DFT results

formula	symmetry	case	functional	avg. distance from Cu to its 4 NNs [Å]
Sr2La2LiCuS2Te4	Amm2	1 + 1 superlattice	r2SCAN	2.593